Task: estimate the PBEsol + harmonic transition-state theory on rescaled RPBE geometries and vibrations result for H<sub>i</sub> migration in Ni [Fm-3m, cubic] (FM order, excluding tunneling contributions) (remark: the same calculation in RPBE missed its lab check on activation energies).
Answer: log₁₀ D (D in m²/s) at 100 °C -13.5, log₁₀ D (D in m²/s) at 400 °C -10.2, log₁₀ D (D in m²/s) at 800 °C -8.8, diffusion E<sub>a</sub> (local Arrhenius slope, 400 °C) 0.53 eV and log₁₀ of the diffusivity prefactor in m²/s at 400 °C -6.3

Q: What does RPBE + harmonic transition-state theory on rescaled r2SCAN geometries and vibrations give for O<sub>i</sub> migration in Ni<sub>3</sub>Si [Pm-3m, cubic] (remark: not checked against measurements)?
A: The log₁₀ D (D in m²/s) at 100 °C is -15.8, the log₁₀ D (D in m²/s) at 400 °C is -11.6, the log₁₀ D (D in m²/s) at 800 °C is -9.6, the diffusion E<sub>a</sub> (local Arrhenius slope, 400 °C) is 0.71 eV and the log₁₀ of the diffusivity prefactor in m²/s at 400 °C is -6.2.

Q: What does RPBE + harmonic transition-state theory give for F migration by the interstitial mechanism in Co [Fm-3m] (ferromagnetic) (remark: not checked against measurements; most of the impurity would be trapped at vacancies, so a measured diffusivity would be lower)?
A: The log₁₀ D (D in m²/s) at 100 °C is -13.7, the log₁₀ D (D in m²/s) at 400 °C is -10.6, the log₁₀ D (D in m²/s) at 800 °C is -9.1, the diffusion E<sub>a</sub> (local Arrhenius slope, 400 °C) is 0.52 eV and the log₁₀ of the diffusivity prefactor in m²/s at 400 °C is -6.7.

Task: estimate the r2SCAN+rVV10 + harmonic transition-state theory on rescaled r2SCAN geometries and vibrations result for F migration by the interstitial mechanism in TiN [Fm-3m] (remark: not checked against measurements; most of the impurity would be trapped at vacancies, so a measured diffusivity would be lower).
Answer: log₁₀ D (D in m²/s) at 100 °C -21.9, log₁₀ D (D in m²/s) at 400 °C -14.7, log₁₀ D (D in m²/s) at 800 °C -11.4, diffusion E<sub>a</sub> (local Arrhenius slope, 400 °C) 1.18 eV and log₁₀ of the diffusivity prefactor in m²/s at 400 °C -5.9

Q: What does r2SCAN+rVV10 + harmonic transition-state theory on rescaled r2SCAN geometries and vibrations give for O migration by the interstitial mechanism in TiAlN2 [I41/amd] (at rest O takes a site of N and pushes that atom out, in the fastest direction, within the (001) plane) (remark: not checked against measurements; most of the impurity would be trapped at vacancies, so a measured diffusivity would be lower)?
A: The log₁₀ D (D in m²/s) at 100 °C is -39.1, the log₁₀ D (D in m²/s) at 400 °C is -24.8, the log₁₀ D (D in m²/s) at 800 °C is -18.2, the diffusion E<sub>a</sub> (local Arrhenius slope, 400 °C) is 2.38 eV and the log₁₀ of the diffusivity prefactor in m²/s at 400 °C is -7.1.

Q: What does PBEsol + harmonic transition-state theory on rescaled r2SCAN geometries and vibrations give for B<sub>i</sub> migration in AlTi [P4/mmm, tetragonal] (slowest diffusion direction, parallel to the (001) plane) (remark: not checked against measurements; run without spin, though r2SCAN would give the crystal moments)?
A: The log₁₀ D (D in m²/s) at 100 °C is -34.5, the log₁₀ D (D in m²/s) at 400 °C is -21.5, the log₁₀ D (D in m²/s) at 800 °C is -15.5, the diffusion E<sub>a</sub> (local Arrhenius slope, 400 °C) is 2.16 eV and the log₁₀ of the diffusivity prefactor in m²/s at 400 °C is -5.4.

Q: What does r2SCAN + harmonic transition-state theory give for H<sub>i</sub> migration in TiSi<sub>2</sub> [Fddd, orthorhombic] (no tunneling, with a the shortest axis and c the longest, in the fastest direction, along [010]) (remark: not checked against measurements)?
A: The log₁₀ D (D in m²/s) at 100 °C is -11.7, the log₁₀ D (D in m²/s) at 400 °C is -9.4, the log₁₀ D (D in m²/s) at 800 °C is -8.2, the diffusion E<sub>a</sub> (local Arrhenius slope, 400 °C) is 0.39 eV and the log₁₀ of the diffusivity prefactor in m²/s at 400 °C is -6.5.

Task: estimate the RPBE + harmonic transition-state theory on rescaled r2SCAN geometries and vibrations result for F<sub>i</sub> migration in Al<sub>2</sub>Au [Fm-3m, cubic] (remark: not checked against measurements; the barrier differs much at the rougher settings that chose the path; in at least one functional the barrier is too small to resolve).
Answer: log₁₀ D (D in m²/s) at 100 °C -7.5, log₁₀ D (D in m²/s) at 400 °C -7.3, log₁₀ D (D in m²/s) at 800 °C -7.2, diffusion E<sub>a</sub> (local Arrhenius slope, 400 °C) 0.03 eV and log₁₀ of the diffusivity prefactor in m²/s at 400 °C -7.0